Crystal, Symmetry, Case, Functional, Strain-induced change in total energy [meV/atom], avg. in-plane stress (+ = tension) [GPa]
Fe2Co3PtNi6, Pm, +2% biaxial strain in the (010) plane, EAM (force field), 3.744, 2.432